Computed values

Crystal  Symmetry  System  Method  VBM depth below vacuum [eV]
TiCrCl6  -  2D form  DFT-r2SCAN  5.8
(100) Cs5AuBr4 surface  I4/mmm, no. 139  10.2 Å slab  HSE12  4.7